formula, space group, theory, result
Ba2 Rh3 Sn5(101) surface, #72, DFT (r2SCAN), E_vac − E_F 3.44 eV
Bi1 Ca1 Cu1, #216, DFT (r2SCAN), magnetic moment 0.00 μB/atom
Cr1 In4, #229, DFT (r2SCAN), magnetic moment 0.00 μB/atom
AlVO4-type AlPO4, -, diffusion Monte Carlo on cohesion (with LDA's fixed nodes), E_coh (DMC) 5.91 eV per atom